{"formula": "CdZn4O5", "sg": "R3m", "xc": "DFT-LDA", "remark": "doubtful: the gap is so narrow that the bands may be crossed or inverted", "calculated bandgap energy [eV]": 0.1}
{"formula": "Bi3 Lu2 Sc4 Te3", "sg": "C2/m, #12", "xc": "r²SCAN", "formation energy per atom [eV per atom]": -1.1}
{"formula": "Pd3Ag", "sg": "Pm-3m", "case": "-0.75% biaxial strain in the (001) plane", "xc": "EAM (force field)", "cell volume per atom [Å3/atom]": 15}
{"formula": "Bi1 O2", "sg": "C2/c, #15", "case": "-2.4% uniaxial deformation along [100], cell otherwise fixed", "xc": "GGA-PBEsol", "minimum optical phonon frequency ω_min at the Γ point (imaginary modes negative) [cm-1]": 56.82}
{"formula": "GeSi2", "sg": "I41/amd", "case": "at 1 GPa", "xc": "r²SCAN", "cell volume per atom [Å3/atom]": 21}
{"formula": "Bi1 Ge2 Sb1 Se5", "sg": "Cm, #8", "xc": "MS-B86bl", "formation energy per atom [eV per atom]": -0.2}
{"formula": "Br6 In2 Pb1", "sg": "R3, #146", "xc": "GGA-PBEsol", "conduction-band effective mass [m₀]": 1.02}
{"formula": "YO2", "sg": "C2/m", "xc": "GGA-PBEsol", "formation energy per atom [eV per atom]": -3.1}
{"formula": "Bi2 Cs1 Rb1 Zn2", "sg": "P3̄m1, #164", "xc": "PBEsol+D3(BJ)", "cell volume per atom [Å3/atom]": 34}
{"formula": "In2Al2N3As", "sg": "Pmm2", "case": "on the lattice of Ga2Al2N3As", "xc": "DFT-LDA", "calculated bandgap energy [eV]": 0.0}
{"formula": "rock-salt LaO", "sg": "Fm-3m", "xc": "r²SCAN", "remark": "doubtful", "ρ(300 K) [uOhm cm]": 34, "experiment": "resistivity 270 μΩ cm (NaCl type, 300 K)"}
{"formula": "Ag4 Sc1 Zr3", "sg": "I4mm, #107", "xc": "RPA@r2SCAN", "formation energy per atom [eV per atom]": -0.1}
{"formula": "Zn2SnSiAs4", "sg": "I-42m", "xc": "HISS", "calculated bandgap energy [eV]": 1.1}
{"formula": "Sn3HgPb2S6", "sg": "P-31m", "xc": "GGA-PBEsol", "cell volume per atom [Å3/atom]": 24}
{"formula": "Cu3 Ni1", "sg": "Pmmm, #47", "xc": "EAM (force field)", "minimum optical phonon frequency ω_min at the Γ point (imaginary modes negative) [cm-1]": 115.8}
{"formula": "Br2 La1", "sg": "R3m, #160", "case": "+2.4% (0001) biaxial strain", "xc": "vdW-DF-cx", "remark": "doubtful: the average over energy may be far from the value at the Fermi level itself, and can even change the other way", "average DOS within approximately ±0.2 eV of the Fermi level [states/eV per atom]": 1.462}
{"formula": "Al1 Co2 Sc1", "sg": "Fm3̄m, #225", "xc": "PET-OMat-S (machine-learned potential)", "minimum optical phonon frequency ω_min at the Γ point (imaginary modes negative) [cm-1]": 208.3}
{"formula": "O5 Sc2 Sr2", "sg": "C2/m, #12", "case": "P = 10 GPa", "xc": "evGW0@r2SCAN", "calculated minimum direct band gap [eV]": 5.620}
{"formula": "Bi1 Cr1 F6", "sg": "R3̄, #148", "xc": "r²SCAN", "c [Å]": 14.62, "crystallographic density Dx [g cm⁻³]": 5.317, "average nearest-neighbor distance ⟨dNN⟩ [Å]": 1.955}
{"formula": "Mg6Al2N", "sg": "Fm-3m", "xc": "HSE", "formation energy per atom [eV per atom]": -0.1}
{"formula": "B1 Ta1", "sg": "Cmcm, #63", "case": "sheared by +1.5% between the [100] and [010] axes", "xc": "GGA-PBEsol", "minimum optical phonon frequency ω_min at the Γ point (imaginary modes negative) [cm-1]": 171.3}
{"formula": "Ni4 Ru1 Ta1", "sg": "F4̄3m, #216", "xc": "LDA+SOC", "calculated bandgap energy [eV]": 0.0}
{"formula": "Mg4ZnS5", "sg": "R3m", "xc": "r²SCAN", "cell volume per atom [Å3/atom]": 22}
{"formula": "Ta2WMo2C5", "sg": "P3m1", "xc": "r²SCAN", "cell volume per atom [Å3/atom]": 11}
{"formula": "Co1 Ni1 Si2 Zr1", "sg": "I4̄m2, #119", "case": "+2% uniaxial strain parallel to [001]", "xc": "HISS", "net spin moment [Bohr magnetons per atom]": 0.3}
{"formula": "Ga1 O4 Ta1", "sg": "Cmmm, #65", "xc": "HSE06+BSE", "binding energy Eb of the lowest-energy direct exciton [eV]": 0.460, "refractive index at λ = 589 nm from the Bethe–Salpeter equation": 2.216}
{"formula": "Si2 Sn1", "sg": "I4₁/amd, #141", "xc": "PBEsol0", "calculated minimum direct band gap [eV]": 1.196}
{"formula": "P4 S1 Sc4 Zn1", "sg": "R3m, #160", "xc": "HSE", "calculated bandgap energy [eV]": 2.1}
{"formula": "Ga1 N1", "case": "sheared by +4.5% between the [11̄00] and [112̄0] axes", "xc": "HSE", "calculated minimum direct band gap [eV]": 3.061, "strain-induced change in total energy [meV/atom]": 8.388, "shearing stress [GPa]": 5.255, "experiment": "unstrained Ga1 N1 (hexagonal, P63mc): band gap 3.36 eV (300 K)"}
{"formula": "Sn1 Zn1 Zr2", "sg": "I4/mmm, #139", "xc": "r²SCAN", "crystallographic density Dx [g cm⁻³]": 7.530, "average nearest-neighbor distance ⟨dNN⟩ [Å]": 3.047, "unit-cell parameter a [Å]": 4.354, "c [Å]": 8.526, "avg. NN distance at the Zn site (12 neighbors) [Å]": 3.058}
{"formula": "Al1 Ba2 Bi1 O6", "sg": "Fm3̄m, #225", "xc": "MACE-MPA-0 (machine-learned potential)", "G_Hill [GPa]": 68.08, "Young's modulus (Voigt–Reuss–Hill average) [GPa]": 172.2, "Poisson's ratio from the Hill-averaged bulk and shear moduli": 0.265, "vL (polycrystal) [km/s]": 5.456, "polycrystalline transverse sound velocity [km/s]": 3.087, "Debye temperature from elastic constants [K]": 423.1}
{"formula": "Bi2 Sc1 Ti2 Zr1", "sg": "I4mm, #107", "xc": "MACE-MPA-0 (machine-learned potential)", "minimum optical phonon frequency ω_min at the Γ point (imaginary modes negative) [cm-1]": 67.04}